Computed values

formula; symmetry; system; theory; q_Bader(O) for one atom 2.3 Å from the defect center (lower of 2 distinct values at this distance) [e]; q_Bader(O) at 2.3 Å from the defect centre (mean of 2 atoms, higher-valued of 2 distinct sets there) [e]; net atomic charge from Bader analysis for one O atom 2.4 Å from the center of the defect [e]; net atomic charge from Bader analysis for one O atom 2.9 Å from the center of the defect [e]; q_Bader(Hf) for one atom 3.0 Å from the defect center (lower of 2 distinct values at this distance) [e]; Bader charge of one Hf atom 3.0 Å from the defect center (higher value of the 2 types at that distance) [e]
monoclinic hafnia; P2₁/c; S(O)-Sc(Hf) pair, net charge -1, at the O lattice position having 3 Hf atoms 2.04 to 2.14 Å away; r2SCAN meta-GGA; -1.35; -1.29; -1.34; -1.36; 2.58; 2.64